* PbTi2HfO6 (R32): DFT (PBE) density of states within about 0.2 eV of the Fermi level 0.447 states/eV per atom, spin polarisation near the Fermi level 52.88 %, largest spin moment on one atom 0.674 μB